| crystal | case | theory | shortest bond from adsorbate Zr to surface Ru [Å] |
|---|---|---|---|
| Zr(NMe2)4 adsorbed on bare Ru(0001) | non-dissociative adsorption, θ = 0.99 nm⁻² | vdW-DF2 | 3.02 |